## elementary step NHNH* → 2NH* on the Ru(10-11) surface
rev-vdW-DF2 results
breaking N–N bond length in the transition state: 1.89 Å
absolute value of the transition-state imaginary frequency, frozen slab: 560 cm-1
net QTAIM charge on the adsorbate in the transition state: -0.89 e
E_ZPE(TS) − E_ZPE(IS): -0.10 eV

## nickel silicide Ni2Si in Pnma, orthorhombic, (1 0 2) face, outer planes as cut: Si/Ni/Ni/Ni2 at depths of 0.0/0.2/0.7/1.1 Å, axes: 5.0 × 3.7 × 7.0 Å
rev-vdW-DF2 results
remark: not checked against measurements
E_surf (at mid-range chemical potentials): 2.5 J/m^2
E_surf (Si-poor limit): 2.4 J/m^2
E_surf (Si-rich limit): 2.7 J/m^2

## ferroelectric LiTaO3 in R3c, Ru on Li's site
G0W0@r2SCAN + r2SCAN relaxation energies results
remark: less sure for a partly filled d or f shell; the host's gap is unsure; not converged with the cell's size; not checked against measurements
E(2+/+) - E_VBM: 3.17 eV

## Y-doped anatase TiO2 with 2 Y substituting for Ti and 1 oxygen vacancy per 8 formula units, most stable arrangement identified, cell fully relaxed at 0 GPa
r2SCAN+rVV10 results
remark: this method missed its lab check; the anatase cell is probably only metastable; the anatase cell is partly reconstructed; these methods wrongly put other TiO2 phases below rutile
total energy with respect to the rutile phase: -68.2 meV per formula unit

## the gas-phase protolysis Pt(MeCp)(CH3)3 + N2H4 → Pt(NH2NH)(MeCp)(CH3)2 + CH4
ωB97X-D3(BJ) results
ΔS_rxn at 298 K and 1 bar: -43.9 J/(mol K)
ΣZPE(products) − ΣZPE(reactants): -3.5 kJ mol⁻¹

## In-Ga-Zn oxide (amorphous, 3:1:1 metal atomic ratio), 11 non-hydroxyl O atoms (those within 4 Å of the defect) at interstitial H (charge +1; as a hydroxyl; nearest metals Zn at 2.5 Å, In at 2.7 Å, Zn at 2.7 Å, In at 2.8 Å and Zn at 2.8 Å)
r²SCAN results
remark: not checked against measurements; a learned potential made the glass; without the cell's charged background, about 0.2 eV higher per unit of positive charge
mean O 1s binding energy shift in the initial-state approximation, relative to the same atoms without the defect: 0.10 eV

## interstitial O in non-crystalline In-Zn oxide of metal ratio In:Zn = 5:1, at a site where it relaxes in charge state 0 to a peroxide ion, with O–In bonds of 2.19, 2.20 and 2.64 Å on one O and 2.13 and 2.29 Å on the other
HISS results
remark: a learned potential made the glass; not checked against measurements, and a related check on crystals missed; a single hole may be bound too weakly; one site in one model; includes a lasting rearrangement of the glass
E_CBM - E(0/-): 0.21 eV
E(0/-) - E_VBM: 2.59 eV

## Al/Ta co-substituted HfO2 (monoclinic, P21/c) with cation fractions of 6.25% and 6.25%, respectively, film constrained in plane to the (001) net of the polar phase, biaxially strained by 0%, own lowest-energy orientation, alloy modeled by one Hf28Al2Ta2O64 SQS
PBEsol results
remark: not checked against measurements
smallest pseudocubic lattice constant: 4.981 Å
pseudocubic lattice parameter bpc, with apc ≤ bpc ≤ cpc: 5.230 Å
longest edge of the pseudocubic cell: 5.232 Å

## F⁻ formation from gas-phase RhF2Cl⁻ by neutral loss of RhFCl
ωB97M-V//ωB97X-D3(BJ) results
remark: not checked against measurements; a ground state's spin is unsure
0 K dissociation energy: 3.26 eV

## neutral In atom interacting with a neutral Hg atom in vacuum, lowest electronic state found, classical scattering, repulsive part of the potential, vs. center-of-mass energy
scalar-relativistic CCSD(T) results
remark: not checked against measurements
transport cross-section σtr at E = 100 eV: 5.88 Å²
transport cross-section σtr at E = 300 eV: 3.86 Å²

## RuAl in Pm-3m, interstitial P, most stable site, P next to 2 Al and 4 Ru, P taken from PH3 with release of H2
r2SCAN+rVV10 on rescaled r2SCAN geometries results
remark: not checked against measurements
solution energy without ZPE correction: 2.70 eV
zero-point-corrected dissolution energy (zero-point term from r²SCAN): 2.56 eV

## ZrO2 in P42/nmc, As on O's site, with the pure elements as reservoirs
rev-vdW-DF2 with HSE06 band edges results
remark: an unsure finite-size correction; not checked against measurements
defect formation energy with EF halfway between the VBM and CBM: 7.07 eV
preferred defect charge q with the electron chemical potential at mid-gap: 5 e

## neutral Mn atom interacting with a neutral Te atom in vacuum, putative electronic ground state
scalar-relativistic r2SCAN results
highest occupied one-electron energy level at an internuclear separation of 0.7 Å: -5.08 eV
highest occupied one-electron energy level at an internuclear separation of 0.8 Å: -4.21 eV
highest occupied one-electron energy level at an internuclear separation of 0.9 Å: -5.87 eV
highest occupied one-electron energy level at an internuclear separation of 1 Å: -5.22 eV
highest occupied one-electron energy level at an internuclear separation of 1.1 Å: -5.11 eV
highest occupied one-electron energy level at an internuclear separation of 1.2 Å: -4.89 eV

## the reaction SiH2N(C(CH3)(NCH3))(CH3)* → Me-amd* + SiH2* on Ru/Si-terminated CsCl-type RuSi(110), Me-amd: N,N'-dimethylacetamidinate
harmonic transition-state theory on r2SCAN+rVV10//rev-vdW-DF2 results
remark: the same calculation in rev-vdW-DF2 missed its lab check on barriers
lg(k_fwd/s⁻¹) at 200 °C: 5.6
lg(k_fwd/s⁻¹) at 300 °C: 6.9
lg(k_fwd/s⁻¹) at 400 °C: 7.7
log10 of the backward rate constant in site⁻¹ s⁻¹ at 300 °C and unit coverages: 9.3

## elementary step cyclo[C(CHCH3)CHCHCHCH]* + O* -> cyclo[C(CHCH2)CHCHCHCH]* + OH* on the Ir(211) surface
rev-vdW-DF2 results
remark: this method missed its lab check
transition-state energy relative to the separately adsorbed reactants: 1.32 eV

## gaseous SF5Cl, name: chloropentafluorosulfur
B2GP-PLYP-D3(BJ)//ωB97X-D3(BJ) results
remark: not checked against measurements
ionisation energy (vertical): 12.76 eV
vertical first electron affinity: 0.76 eV
vertical detachment energy of the anion: 4.32 eV

## (111)-oriented rock-salt MgO/CaO superlattice, single R-3m domain at 0 K, 1 then 1 cation planes repeated, cell clamped at its stress-free dimensions, pseudocubic axes c ≥ b ≥ a
PBEsol results
remark: not checked against measurements; r2SCAN+rVV10 misses the rise in permittivity seen in real (Be,Mg)O films
mean static relative permittivity: 13.5
out-of-plane εs: 13.5
εa(0): 13.5
zero-frequency dielectric constant for E ∥ b: 13.5
static dielectric tensor component εcc: 13.5

## H interstitial in 2:1:1 (In:Ga:Zn) amorphous In-Ga-Zn oxide, 171-atom supercell, sample 3
HSE06 (relaxed in HSE06) + transition-state theory with r2SCAN prefactors results
remark: a learned potential made the glass; the activation energy is too high, to judge by measurements
log10 of the defect diffusion coefficient in cm²/s for charge state +1 at 100 °C: -19.7
log10 of the defect diffusion coefficient in cm²/s for charge state +1 at 200 °C: -15.5
log10 of the defect diffusion coefficient in cm²/s for charge state +1 at 300 °C: -12.8
log10 of the defect diffusion coefficient in cm²/s for charge state +1 at 400 °C: -11.0

## As substitution for Si at the (011) TB of C54 TiSi2, solute on the silicon site, offset 1.1 Å from the boundary plane, 1.13 nm² of GB area per solute, lattice constants a < b < c
r²SCAN results
remark: not checked against measurements
energy change on moving the solute from a substitutional site in bulk TiSi2 to the segregation site: 0.18 eV

## As-doped Si3Ge (P-4m2, 3.12% of Ge sites substituted, 3.8×10²⁰ cm⁻³), atomically ordered alloy, neutral dopants on a regular lattice, r2SCAN cell of the dopant-free crystal, SOC off
TASK on r2SCAN geometries results
remark: not checked against measurements
electron Fermi energy (EF − Ec) from the unperturbed host band structure at the same carrier concentration: 0.347 eV
DOS(EF) of the pristine host under equivalent rigid-band electron doping: 2.8e+21 per eV per cm³

## first transition structure in the reaction where H3PO4 cleaves the Si–N bond of Si(NHSiH3)2(NH2)–NHSiH3 (a molecular model of silicon nitride) in water, 3 further explicit waters, etchant at 1 mol/L, associative path; at this point: Si-O forms
B3LYP-D4/C-PCM results
Si(central)–N(leaving) bond length: 1.729 Å
imaginary frequency (absolute value): 64 cm-1
length of the forming Si–O bond: 2.269 Å
∠(forming bond, bond to LG): 81 degrees

## a-Ga-Zn-O (cation ratio Ga:Zn = 1:2), O atom (bonded to 1 Ga and 2 Zn; 3.09 Å from the defect) at an O vacancy (charge 0; the missing O was bonded to 1 Ga and 2 Zn; nearest metals Zn at 1.4 Å, Ga at 1.5 Å, Zn at 2.2 Å, Ga at 3.2 Å and Ga at 3.5 Å)
HSE06 on r2SCAN geometries results
remark: such values missed their lab check; a learned potential made the glass
¹⁷O C_Q: -3.16 MHz

## Ti at the Σ3 (112)[1-10] coherent twin boundary in bcc Mo, substitutional solute on the Mo site, 8.22 atoms nm⁻²
PBEsol + Landauer transport results
remark: the same calculation in r2SCAN missed its lab check on pure metals' clean boundaries; the solute hardly binds there; the solute's site lies off the boundary plane; the solute changed the boundary's structure; may not be converged
increase in resistance-area product over the clean boundary: 0.182 fΩ m²
resistance–area product (RA): 0.830 fΩ m²
electron reflection coefficient R (mean): 50.7 %
Landauer conductance per unit area: 0.6110 ×10¹⁵ S/m²

## Al2O3 (amorphous, 7.2 surface OH per nm²), surface O atom (bonded to H and 2 Al; donating an H bond to O; 2.6 Å below the adsorbate-free surface's top heavy atom) beside intact adsorbed HfI4, 0.90 nm⁻² coverage
PBEsol ΔSCF on r2SCAN+rVV10 geometries results
remark: its lab check passed, but had no case like this; one small patch, and a learned potential made the glass; the surface is metastable, as it has a lower form; a bond of the surface opens
O 1s core ionization energy (relative to the vacuum level of the surface with no adsorbate, calibrated using one experimental peak): 537.60 eV
XPS chemical shift of O 1s from the substrate component: 1.56 eV